First-principles data

tetragonal MnSc2Si2 (space group P4/mbm, #127) / r²SCAN / absorption cross section per unit volume of a small sphere in water from 400 to 700 nm 16 μm²/μm³ / absorption cross section per unit volume of a small sphere in water from 700 to 1350 nm 7.4 μm²/μm³
tetragonal BiPd8 (space group I4/mmm, #139) / r²SCAN / interband contribution to ε_2 at 3 eV 10 / interband contribution to ε_2 at 5 eV 5.2
trigonal CoSO4 (space group P3_121, #152) / r2SCAN+U / m_e* in the ab plane 46 mₑ
Ni2Te3O8 (space group C2/c) / r2SCAN+U / VB1–VB2 splitting in the spin channel of the VBM 0.00 eV
Sr2Pd6SiP (space group R-3m) / r²SCAN / EFG V_zz (Sr) -1.91 ×10²¹ V/m² / EFG asymmetry parameter η at the Sr site 0.00 / size of the Sr NMR quadrupolar coupling C_Q 14.1 MHz / highest ν_NQR(Sr) 2.34 MHz / EFG V_zz (Si) -6.12 ×10²¹ V/m² / EFG asymmetry parameter η at the Si site 0.00
tetragonal Al5Zn3La2 (space group P-4m2, #115) / r²SCAN / interband contribution to ε_2 at 3 eV 18 / interband contribution to ε_2 at 5 eV 6.9
hexagonal GaCuTi (space group P-6m2, #187) / r²SCAN / size of the Cu NMR quadrupolar coupling C_Q 12.6 MHz / highest ν_NQR(Cu) 6.28 MHz / EFG V_zz (Ga) 8.58 ×10²¹ V/m² / EFG asymmetry parameter η at the Ga site 0.01 / size of the Ga NMR quadrupolar coupling C_Q 35.5 MHz / highest ν_NQR(Ga) 17.7 MHz
orthorhombic LiAsF6·H2O (space group Imma, #74) / r²SCAN / average electron effective mass 1.00 mₑ
La2Au4Zn3Al (space group P-4m2) / r²SCAN / modulus of rigidity 13.8 GPa / Young's modulus E 39.6 GPa / Poisson's ratio 0.43 / D_calc 10.3 g/cc / bulk modulus −V(∂P/∂V) 96.8 GPa / Ranganathan–Ostoja-Starzewski anisotropy index 7.5
TiRu3P2 (space group Pmc21) / r²SCAN / spectral reflectance R(λ) at 450 nm 55 % / spectral reflectance R(λ) at 550 nm 58 % / spectral reflectance R(λ) at 633 nm 59 % / spectral reflectance R(λ) at 650 nm 59 %
tetragonal Au2Nb3 (space group I4/mmm, #139) / r²SCAN / absorption cross section per unit volume of a small sphere in water from 400 to 700 nm 10 μm²/μm³ / absorption cross section per unit volume of a small sphere in water from 700 to 1350 nm 4.1 μm²/μm³
rhombohedral Rh3Fe6N (space group R-3m, #166) / r²SCAN / mean atomic volume 12.2 Å³ per atom